Computed values

According to optPBE-vdW, the (010) surface of Ba2GeNAs (P21/m) (8.4 Å film) has a calculated Eg of 0.47 eV.